Relaxed structures from a DFT study of C on Si's site near the interface of SiO2 on the polar faces of 4H-SiC (model 3)

They can include metastable forms and reference structures, such as a clean host or a free molecule. Learned potentials proposed many of the starting structures, and made any amorphous part.

A periodic cell (C183H16O124Si237, charge -2), relaxed in HSE06:
560
Lattice="10.6704 11.089 0 -11.524 11.089 0 -0.2774 0.1456 26.3739" pbc="T T T"
C 4.122 4.507 0.598
C 3.271 7.502 0.592
C 3.678 15.572 0.606
C 2.843 18.559 0.585
C -0.967 3.017 0.74
C -5.6 9.638 0.689
C 5.517 9.658 0.691
C -3.502 11.874 0.685
C 7.616 11.884 0.665
C -6.5 12.616 0.708
C 4.6 12.614 0.712
C -1.401 14.099 0.744
C -4.389 14.857 0.682
C 6.702 14.854 0.684
C 0.038 0.056 0.755
C 1.955 2.185 0.752
C 1.153 5.224 0.753
C -1.805 5.968 0.792
C -4.794 6.704 0.772
C 6.315 6.718 0.771
C 0.329 8.173 0.802
C -2.591 8.976 0.819
C 8.515 8.976 0.821
C -8.688 10.41 0.839
C 2.404 10.416 0.837
C -0.398 11.142 0.759
C 1.523 13.27 0.762
C 0.718 16.305 0.756
C -2.232 17.057 0.806
C -0.095 19.26 0.8
Si -7.813 13.849 1.235
Si 3.281 13.834 1.25
Si -1.324 1.267 1.284
Si 0.726 3.501 1.348
Si -2.254 4.243 1.327
Si 2.865 5.751 1.265
Si -6.095 7.932 1.308
Si 5.013 7.952 1.305
Si -6.915 10.884 1.29
Si 4.185 10.886 1.29
Si -1.762 12.35 1.287
Si -4.793 13.119 1.316
Si 6.312 13.114 1.311
Si -2.68 15.332 1.333
Si -5.677 16.077 1.306
Si 5.41 16.063 1.307
Si 2.432 16.82 1.27
Si -0.11 6.456 1.374
Si -3.076 7.2 1.353
Si 2.024 8.663 1.383
Si -0.876 9.443 1.416
Si -3.93 10.177 1.374
Si 7.184 10.19 1.368
Si 0.292 14.583 1.352
Si -0.536 17.544 1.379
Si -3.496 18.296 1.363
Si 1.602 19.743 1.373
Si -1.295 20.536 1.415
Si -9.9 11.634 1.627
Si 1.191 11.632 1.631
C 0.745 3.498 3.238
C -2.246 4.234 3.22
C 2.882 5.733 3.178
C -3.085 7.211 3.236
C -6.094 7.935 3.203
C 5.007 7.944 3.202
C -3.936 10.157 3.244
C 7.169 10.163 3.242
C -6.932 10.886 3.202
C 4.164 10.885 3.204
C -1.8 12.36 3.208
C 9.303 12.364 3.207
C -4.801 13.11 3.204
C 6.3 13.106 3.202
C 3.291 13.844 3.174
C -7.805 13.853 3.164
C 0.315 14.583 3.24
C -2.674 15.324 3.223
C -5.668 16.07 3.196
C 5.425 16.062 3.198
C 2.453 16.814 3.181
C -3.51 18.304 3.243
C -0.102 6.456 3.257
C 2.035 8.666 3.267
C -0.926 9.422 3.29
C -0.528 17.546 3.259
C 1.611 19.751 3.261
C -1.347 20.515 3.29
C -9.912 11.632 3.417
C 1.182 11.628 3.419
Si 2.456 4.003 3.832
Si -3.526 5.469 3.842
Si 4.58 6.217 3.834
Si -3.09 13.596 3.842
Si 8.011 13.595 3.843
Si -6.092 14.345 3.822
Si 5.007 14.338 3.824
Si 2.028 15.085 3.834
Si -3.952 16.563 3.843
Si 4.152 17.298 3.835
Si 0.309 1.792 3.914
Si -0.536 4.734 3.868
Si 1.606 6.942 3.876
Si -1.376 7.691 3.886
Si -4.38 8.426 3.852
Si 6.721 8.434 3.853
Si -7.358 9.165 3.864
Si 3.739 9.167 3.868
Si -2.223 10.647 3.879
Si 8.88 10.653 3.881
Si -5.227 11.384 3.85
Si 5.873 11.383 3.851
Si -8.183 12.138 3.889
Si 2.913 12.132 3.893
Si -0.121 12.877 3.914
Si -0.963 15.823 3.868
Si 1.181 18.03 3.874
Si -1.8 18.785 3.887
Si 0.34 20.974 3.95
Si 0.762 9.882 3.953
C 2.459 3.998 5.734
C -3.522 5.468 5.736
C 4.583 6.214 5.729
C -4.379 8.421 5.742
C 6.719 8.427 5.744
C -5.226 11.378 5.74
C 5.871 11.378 5.744
C -3.09 13.596 5.736
C 8.008 13.595 5.74
C -6.086 14.342 5.719
C 5.014 14.337 5.722
C 2.033 15.083 5.734
C -3.95 16.561 5.735
C 4.157 17.298 5.729
C 0.318 1.785 5.792
C -0.528 4.735 5.76
C 1.607 6.946 5.766
C -1.38 7.688 5.774
C -7.36 9.168 5.755
C 3.735 9.169 5.759
C 0.756 9.895 5.822
C -2.232 10.64 5.768
C 8.868 10.646 5.77
C -8.197 12.131 5.772
C 2.899 12.127 5.776
C -0.11 12.87 5.79
C -0.955 15.824 5.757
C 1.183 18.036 5.763
C -1.806 18.783 5.774
C 0.333 20.987 5.821
Si 0.756 3.51 6.396
Si -2.234 4.236 6.367
Si 2.883 5.717 6.383
Si -0.097 6.458 6.4
Si -3.092 7.192 6.372
Si -6.085 7.93 6.371
Si 5.012 7.933 6.375
Si 2.036 8.664 6.417
Si -0.957 9.407 6.421
Si -3.944 10.142 6.373
Si 7.156 10.147 6.378
Si -6.929 10.889 6.384
Si 4.168 10.887 6.39
Si -9.915 11.64 6.413
Si 1.181 11.634 6.412
Si -1.814 12.367 6.387
Si 9.286 12.371 6.396
Si -4.804 13.107 6.35
Si 6.297 13.104 6.358
Si -7.787 13.86 6.374
Si 3.313 13.855 6.372
Si 0.328 14.597 6.388
Si -2.664 15.328 6.359
Si -5.662 16.069 6.351
Si 5.437 16.065 6.352
Si 2.458 16.803 6.375
Si -0.524 17.55 6.391
Si -3.519 18.286 6.37
Si 1.613 19.755 6.413
Si -1.382 20.503 6.42
C -2.225 4.237 8.246
C -4.804 13.101 8.226
C 6.295 13.097 8.238
C 3.306 13.852 8.249
C -2.655 15.33 8.236
C -5.664 16.069 8.23
C 5.435 16.064 8.233
C -3.513 18.286 8.248
C 0.76 3.506 8.28
C 2.877 5.719 8.269
C -0.092 6.465 8.286
C -3.085 7.193 8.251
C -6.088 7.925 8.254
C 5.009 7.929 8.256
C 2.029 8.667 8.299
C -0.954 9.408 8.308
C -3.943 10.131 8.256
C 7.158 10.138 8.262
C -6.938 10.883 8.259
C 4.158 10.883 8.268
C -9.921 11.639 8.303
C 1.177 11.632 8.302
C -1.809 12.36 8.257
C 9.291 12.365 8.268
C -7.795 13.855 8.25
C 0.333 14.593 8.272
C 2.454 16.804 8.259
C -0.519 17.557 8.275
C 1.608 19.758 8.297
C -1.38 20.505 8.306
Si -4.373 14.837 8.835
Si 6.73 14.832 8.843
Si 2.036 2.279 8.938
Si -0.946 2.995 8.901
Si 4.15 4.483 8.891
Si 1.176 5.226 8.934
Si -1.8 5.968 8.892
Si -4.791 6.703 8.867
Si 6.305 6.706 8.869
Si 3.305 7.437 8.924
Si -2.656 8.905 8.925
Si -5.656 9.65 8.884
Si 5.446 9.652 8.889
Si -8.643 10.399 8.923
Si 2.454 10.387 8.93
Si -0.538 11.135 8.936
Si 10.561 11.144 8.947
Si -3.518 11.863 8.86
Si 7.589 11.866 8.882
Si -6.522 12.617 8.868
Si 4.577 12.615 8.877
Si 1.612 13.361 8.92
Si -1.38 14.084 8.874
Si 3.725 15.569 8.885
Si 0.752 16.32 8.909
Si -2.228 17.062 8.881
Si 2.88 18.518 8.916
Si -0.099 19.278 8.944
Si -3.084 19.998 8.924
Si 0.328 8.181 8.963
C -3.937 3.744 10.7
C -4.784 6.706 10.738
C -3.522 11.849 10.726
C -6.529 12.613 10.737
C -1.38 14.072 10.748
C -4.368 14.839 10.693
C -5.211 17.799 10.74
C -0.941 2.984 10.779
C 4.142 4.483 10.768
C 1.17 5.224 10.827
C -1.787 5.969 10.768
C 3.299 7.437 10.815
C -2.647 8.893 10.832
C -5.66 9.643 10.763
C 5.445 9.647 10.765
C -8.648 10.403 10.813
C 2.449 10.384 10.825
C -0.547 11.141 10.839
C 7.591 11.855 10.756
C 4.566 12.613 10.754
C -9.483 13.372 10.84
C 1.615 13.365 10.821
C 3.714 15.568 10.77
C 0.745 16.321 10.802
C -2.211 17.066 10.76
C 2.871 18.509 10.815
C -3.074 19.984 10.827
C 0.331 8.188 10.883
C 10.553 11.15 10.855
C -0.094 19.29 10.854
Si -2.216 4.234 11.331
Si -5.227 4.976 11.3
Si -4.807 13.103 11.272
Si 6.296 13.101 11.292
Si -2.65 15.328 11.305
Si -5.662 16.071 11.307
Si -3.079 7.145 11.438
Si -6.078 7.911 11.381
Si 5.02 7.918 11.39
Si -3.947 10.13 11.381
Si 7.155 10.133 11.395
Si -6.931 10.891 11.392
Si 4.17 10.88 11.396
Si 1.174 11.634 11.437
Si -1.861 12.372 11.426
Si 0.309 14.595 11.404
Si -3.509 18.241 11.438
Si 0.742 3.504 11.486
Si 2.872 5.711 11.467
Si -0.099 6.448 11.493
Si -9.046 8.684 11.472
Si 2.044 8.667 11.528
Si -0.953 9.422 11.523
Si -9.925 11.652 11.462
Si 9.256 12.386 11.486
Si -7.758 13.859 11.47
Si 3.332 13.859 11.462
Si 2.442 16.781 11.464
Si -0.518 17.56 11.454
Si -1.384 20.517 11.508
C -2.195 4.241 13.143
C -4.806 13.084 13.075
C 6.286 13.077 13.095
C -2.622 15.341 13.123
C -5.681 16.084 13.12
C 5.419 16.074 13.109
C -6.076 7.882 13.249
C 2.872 5.715 13.348
C 5.031 7.893 13.253
C -3.962 10.107 13.25
C 7.145 10.107 13.259
C -6.912 10.886 13.274
C 4.186 10.876 13.27
C -9.921 11.668 13.344
C 1.172 11.666 13.311
C -1.916 12.386 13.347
C 0.279 14.602 13.279
C 0.728 3.509 13.377
C -0.097 6.447 13.396
C -3.084 7.099 13.354
C -9.01 8.7 13.386
C 9.215 12.402 13.443
C -7.709 13.859 13.392
C 3.362 13.867 13.425
C 2.432 16.758 13.414
C -0.492 17.57 13.367
C -3.505 18.191 13.36
C -1.379 20.534 13.446
C 2.064 8.677 13.493
C -0.951 9.448 13.474
Si -4.363 8.348 13.826
Si -5.204 11.425 13.759
Si 5.899 11.413 13.784
Si -0.189 12.878 13.831
Si -3.251 13.743 13.847
Si 4.198 17.229 13.845
Si -2.825 2.655 13.886
Si -3.567 5.253 13.873
Si 4.602 6.157 13.851
Si 6.734 8.354 13.853
Si -7.248 9.165 13.947
Si -8.17 12.136 13.92
Si 2.928 12.109 13.892
Si -5.895 14.386 13.864
Si 5.215 14.386 13.877
Si -1.014 15.845 13.873
Si -4.002 16.349 13.87
Si 0.291 1.808 13.989
Si -0.596 4.718 13.989
Si -1.393 7.662 14.02
Si 3.851 9.153 13.973
Si -10.296 9.95 14.003
Si -2.323 10.653 13.987
Si 8.779 10.652 14.019
Si 1.962 14.997 14.02
Si 1.221 18.077 14.014
Si -1.816 18.766 13.997
Si 2.475 3.981 14.09
Si 1.606 6.903 14.087
Si 0.799 9.976 14.07
C -4.373 14.812 15.084
C 6.702 14.824 15.092
O -4.4 8.262 15.449
O 6.043 11.635 15.387
O -5.068 11.655 15.373
O -0.331 12.966 15.442
O 4.786 6.031 15.464
H -1.436 7.652 15.498
O 6.697 8.248 15.473
O -8.16 11.919 15.542
O 2.977 11.959 15.51
O -1.302 15.918 15.505
O 4.387 17.059 15.457
H -1.82 18.74 15.478
O 0.171 1.835 15.643
O 2.466 3.981 15.636
O -1.014 4.742 15.578
O -6.88 9.148 15.579
O 4.246 9.175 15.586
O -10.086 10.078 15.641
O 8.457 10.597 15.636
O -2.643 10.676 15.619
O 1.341 18.278 15.648
O 1.517 6.861 15.734
O 0.994 10.262 15.705
O 1.631 14.726 15.652
H -3.954 3.734 16.174
H -4.384 14.812 16.168
Si -3.987 11.103 16.437
Si -5.553 8.753 16.469
Si 5.556 8.77 16.505
Si 7.148 11.147 16.48
Si -9.319 11.273 16.465
Si 0.603 13.738 16.503
Si 1.973 11.263 16.563
C 0.913 1.518 16.741
Si 4.617 6.078 17.062
Si -0.995 15.976 17.088
Si 4.272 17.159 17.055
Si -0.979 4.666 17.232
Si 1.618 6.213 17.245
Si 1.424 17.884 17.215
O -4.808 9.958 17.256
O 6.324 9.976 17.279
O 7.654 12.416 17.276
O 1.282 12.535 17.322
O -5.897 7.556 17.488
O 5.156 7.563 17.499
O -3.602 12.271 17.462
O -0.393 14.531 17.499
O 0.158 16.987 17.491
O 2.74 17.016 17.499
O 0.596 5.007 17.564
O 3.142 5.845 17.599
O 2.772 10.53 17.731
O 5.091 15.982 17.743
O 0.714 2.029 17.799
O -1.78 3.41 17.786
O -6.013 16.013 17.754
O -1.669 6.027 17.903
O -8.664 10.804 17.85
O -2.191 16.559 18.012
O 1.375 7.421 18.347
O 1.357 19.003 18.388
Si 7.808 13.348 18.609
Si -3.947 12.777 18.933
O -4.532 14.274 18.923
O 6.784 14.572 19.073
Si -5.836 15.212 19.132
Si 5.355 15.262 19.172
Si 2.679 10.5 19.342
Si -1.565 6.48 19.447
O 6.534 12.145 19.427
Si -1.9 17.344 19.427
O -1.037 18.73 19.409
Si -8.664 10.65 19.452
O 4.101 14.281 19.501
O -7.1 14.288 19.553
O -1.727 1.766 19.694
O -0.721 7.849 19.735
Si 0.877 8.144 19.697
O 1.284 9.727 19.689
O -5.021 11.807 19.674
Si 0.448 19.322 19.71
O 3.946 9.583 19.759
O -2.566 12.744 19.782
O -7.367 9.739 19.863
O -10.019 9.841 19.888
O -3.059 6.791 19.962
O 2.734 11.99 20.011
O -3.348 17.731 19.99
O -8.577 12.113 20.15
O -5.269 5.343 20.305
O -0.851 5.275 20.3
O -5.543 16.27 20.318
O -1.103 16.263 20.351
O 5.912 7.825 20.548
O -5.318 7.985 20.488
Si 3.554 13.262 20.645
Si -7.736 13.374 20.734
Si -4.441 6.65 20.752
Si -4.741 17.588 20.78
Si 4.92 9.048 20.932
Si 6.144 11.869 20.933
Si -6.428 9.043 20.989
O 1.493 7.626 21.125
O 0.896 18.679 21.145
Si -1.815 1.706 21.279
Si -5.305 11.774 21.277
O 5.838 10.3 21.376
Si -2.511 12.813 21.386
O 4.81 12.671 21.451
O -6.532 12.752 21.632
O -5.638 10.259 21.734
O 2.635 14.131 21.683
O -8.617 14.299 21.715
Si -0.703 4.593 21.752
O 7.374 12.443 21.848
O -2.104 14.296 21.837
Si -1.121 15.574 21.806
O -1.283 3.109 21.861
O 9.784 11.638 21.949
O -7.376 8.219 21.999
O 3.898 8.406 22.031
O -1.449 11.774 22.012
O -3.968 12.377 21.971
O 3.086 5.861 22.1
O 2.394 16.795 22.061
Si 2.631 7.421 22.247
O 0.798 4.6 22.339
O -4.077 6.471 22.333
O 0.34 15.171 22.333
O -4.357 17.357 22.345
Si 2.021 18.362 22.267
Si 1.943 15.31 22.539
Si 2.384 4.475 22.564
O -1.602 5.469 22.75
O -1.784 16.637 22.818
O 8.826 9.563 23.27
O -2.379 9.679 23.283
Si -2.938 6.031 23.381
Si 9.531 11.02 23.401
Si -3.217 17.02 23.422
Si -1.625 11.098 23.457
O 2.111 7.674 23.81
O 1.605 18.645 23.85
O -11.212 11.033 24.126
O -0.154 11.07 24.127
O 2.291 15.25 24.144
O 2.735 4.311 24.164
O -2.412 7.296 24.232
O -2.916 18.313 24.323
Si -3.027 8.742 24.427
O 8.6 11.843 24.429
Si -3.439 19.809 24.427
O -3.5 5.047 24.51
O 6.474 8.696 24.519
O -2.524 11.958 24.481
O -3.667 15.901 24.477
O -4.628 8.599 24.564
O -6.211 15.308 24.609
O -7.121 9.062 24.693
O 3.978 9.176 24.724
O -5.139 11.068 24.685
O 5.937 11.177 24.697
O -4.491 13.484 24.696
O 6.862 13.582 24.669
O 4.809 15.088 24.651
O 4.131 6.475 24.804
O 3.66 17.442 24.765
Si -7.918 7.684 25.042
Si 3.197 7.786 25.05
Si 3.939 4.888 25.1
Si 3.472 15.857 25.097
Si -5.71 9.644 25.212
Si 5.405 9.731 25.207
Si -3.962 12.072 25.209
Si 7.197 12.104 25.172
Si -4.756 14.966 25.199
Si 6.318 14.975 25.203
Si -10.703 11.489 25.57
Si 0.382 11.493 25.578
O 1.362 1.973 25.728
O 0.93 13.059 25.736
O -2.537 9.405 25.811
O 8.582 9.373 25.812
O -9.351 10.564 25.808
O 1.727 10.557 25.805
H -1.21 3.183 26.016
H 0.82 5.357 26.029
H -6.766 12.742 25.984
H 4.326 12.743 25.988
H -1.644 14.269 26.021
H 0.384 16.442 26.032
H -2.057 6.132 26.075
H -5.049 6.847 26.052
H 6.06 6.872 26.051
H 0.051 8.331 26.08
H -2.483 17.223 26.091
H -0.379 19.417 26.078
